SrMg5P4 (P-3m1) by GGA-PBEsol → V/N 20.9 Å³ per atom
LiAgZn2 (Fm-3m) by AM05 → density of states within about 0.2 eV of the Fermi energy 0.247 states/eV per atom, Fermi-surface average of v_F 12.84 10⁵ m/s